compound	space group	case	functional	remark	result
B1 Ba1 S3	#1	-	AFQMC on cohesion (with the RPA's size correction)	-	cohesive energy by AFQMC 4.68 eV per atom; share of the cohesive energy that comes from correlation 33 %
Be1 Fe1 Pt2	#139	(112) face	r2SCAN	-	surface energy 1.68 J/m²
Al4 O9 V2	#165	-	r2SCAN+U+rVV10	-	density 4.34 g/cm³; energy above competing phases 36 meV/atom
Cu1 Ge1 P1 Se1	#29	-	r2SCAN	-	bulk modulus 77 GPa
K2 Mn2 O9 Si3	#7	-	r2SCAN	-	formation energy -2.62 eV per atom
Fe8 In4 Y1	#139	-	r2SCAN	-	volume 16.2 Å³ per atom
Cu1 O3 V1	#15	-	r2SCAN+rVV10	without LO-TO splitting	highest zone-center phonon frequency 913 cm⁻¹
Al1 Co4 Fe3	#123	-	the RPA on formation and cohesion (on r2SCAN's orbitals)	from ferromagnetic hcp Co	formation energy by the RPA -0.167 eV per atom